{"formula": "Cu3AsS4", "sg": "I-42m", "case": "Rh substituting for As, 1 in 4", "xc": "WC", "remark": "doubtful: it includes the strain energy of another functional's geometry", "substitution energy E_sub [eV]": -0.4}